First-principles data

According to r2SCAN with a full core hole, an O atom (neighbours Ga at 1.86 Å (which has 5 O), Ga at 2.05 Å (5 O), In at 2.13 Å (5 O); 1.92 Å from the defect) at an O vacancy (charge +2; the missing O was bonded to 3 Ga; nearest metals Ga at 1.8 Å, Ga at 2.1 Å, Ga at 2.3 Å, In at 2.8 Å and Ga at 3.3 Å) in amorphous 1:4:1 indium-gallium-zinc oxide (remark: such values missed their lab check; a learned potential made the glass; includes a lasting rearrangement of the glass) has an O K-edge absorption onset shift relative to the same atom without the defect of 0.57 eV and a change in oxygen K-edge X-ray absorption centroid energy from that of the same atom without the defect of 0.23 eV. At the rev-vdW-DF2 level, SiH4 coadsorbed with a pre-existing acetylacetonate adlayer (2.6 acac per nm²) on a Co/Si-terminated CoSi(100) slab (1.56 nm² cell, acac: acetylacetonate) (remark: this method missed its lab check on clean surfaces; it may split as it lands; the clean surface's cell may differ in width) shows a ΔE_ads relative to the clean surface (positive = weaker adsorption) of 0.31 eV. According to RPBE on r2SCAN geometries, gold diffusion via vacancies in cubic IrAl (Pm-3m, #221) (occupying the Ir lattice site, associated with a missing Ir atom) (remark: not checked against measurements; an upper bound; activation energies built on it missed their lab check) has an activation energy for migration in three dimensions of 4.11 eV and a maximum saddle-point energy of the dopant-moving jumps, with the lowest dopant–vacancy pair as zero of 2.15 eV. At the harmonic transition-state theory on optB88-vdW//rev-vdW-DF2 level, H–H bond breaking (H2* → 2 H*) on Rh(211) at an acac precoverage of 2.2 per nm² (1.78 nm² cell, acac: acetylacetonate) (remark: the same calculation in rev-vdW-DF2 missed its lab check on clean surfaces' barriers) shows a 300 °C reverse rate constant per site at unit coverages, log10(k/s⁻¹) of 8.1 and a log10(s_r) at 300 °C, with s_r the reactive sticking coefficient without blocking by the layer of -0.6. At the HSE06 on r2SCAN geometries level, an O atom (bonded to 1 Ga and 3 Zn; 3.51 Å from the defect) at interstitial H (charge -1; as H on metal; nearest metals Zn at 1.5 Å, Zn at 1.8 Å, Zn at 1.9 Å, Zn at 2.9 Å and Zn at 3.4 Å) in amorphous 2:1:3 indium-gallium-zinc oxide (remark: such values missed their lab check; a learned potential made the glass; usually not the lowest form at this charge; includes a lasting rearrangement of the glass) shows a ¹⁷O quadrupole coupling constant (C_Q) of -2.72 MHz. At the harmonic transition-state theory on RPBE//rev-vdW-DF2 level, the reaction Ir(cod)(Cp)* → Ir(Cp)* + cod* on Ir(211) precovered with 5.5 H per nm² (1.82 nm² cell, cod: 1,5-cyclooctadiene) (remark: an adsorbate's ring lies on the surface, and has nearly left its metal; the barrier may be far too high, as the path may not begin at the reactant's lowest pose; DFT didn't follow the whole path; may be too fast, as any rise to the separated fragments isn't counted; the reactant is unbound in this method, so this means little) shows a log10 of the rate constant of the forward reaction in s⁻¹ at 200 °C of 13.0, a log10 of the rate constant of the forward reaction in s⁻¹ at 300 °C of 13.1 and a log10 of the rate constant of the forward reaction in s⁻¹ at 400 °C of 13.1. According to PBE0-D3(BJ)//ωB97X-D3(BJ), gas-phase ligand exchange between Al(C2H5)(CH3)2 and Zn(C2H5)2 to form Al(C2H5)2(CH3) and Zn(C2H5)(CH3) (remark: not checked against measurements) has a reaction enthalpy ΔH_r (298 K) of -2.5 kJ/mol. At the r2SCAN meta-GGA level, an O atom (bonded to 1 Ga and 2 Zn; 3.78 Å from the defect) at an O vacancy with one H 3.8 Å away (charge -1; as H on metal; the missing O was bonded to 2 Ga and 1 Zn; the metals nearest to the vacant site are Zn at 1.7 Å, Ga at 1.8 Å, Zn at 2.1 Å, Zn at 2.4 Å and Zn at 2.8 Å) in amorphous Ga-Zn oxide (Ga:Zn = 1:2) (remark: such values missed their lab check; a learned potential made the glass; metals trap two of the electrons, and in HSE06 such forms are almost never as stable as charge +1) shows a ¹⁷O quadrupole coupling constant (C_Q) of 5.31 MHz and a η_Q of 0.16.